{"formula": "a shorted capacitor of polar (Pca21) Hf0.5Zr0.5O2 (001) between W(110) electrodes", "case": "8 cation planes thick, ordered alloy, bcc W strained to fit the film, abrupt single-domain model, polarization counted from cubic fluorite, with 1/2 N added for each outermost cation at its top interface, polarized away from the top interface, at the interface that the polarization points away from", "xc": "r2SCAN+rVV10", "remark": "not checked against measurements", "distance between the film's outermost cation plane and the first electrode plane [Å]": 2.96, "out-of-plane buckling of the electrode's atomic layer adjacent to the film [Å]": 0.21, "areal Bader charge density of the nearer half of the electrode [e/nm²]": 7.55, "average Bader charge per N atom in the film's outermost N layer [e]": -1.43, "average Bader charge per O atom in the film's outermost O layer [e]": -1.23, "height of the film's outermost N atom relative to its last cation plane [Å]": 1.80}